First-principles data

Calculations on ThVB4 [Cmmm] with r2SCAN yield a cell volume per atom of 11.0 Å3/atom.

Calculations on Al2AsSb [R3m] (+0.75% biaxial strain in the (0001) plane) with PET-OMat-S (machine-learned potential) yield a cell volume per atom of 27.1 Å3/atom.